First-principles data

PW6B95-D3(BJ)//ωB97X-D3(BJ) gives the product complex of the gas-phase protolysis RuCp2 + HI → RuCpI + CpH (multiplicity: singlet) (remark: not checked against measurements) an enthalpy at 298 K relative to the separated reactants of 17.7 kJ/mol.